DFT results

[HSE06] Mg-Co compound MgCo5 in P-62m, No. 189 (remark: doubtful): energy of formation = 0.06 eV per atom
[PBEsol] Ir-Cu-Al compound Ir2CuAl4 in R-3m, No. 166: density of states within about 0.2 eV of the Fermi level = 0.256 states/eV per atom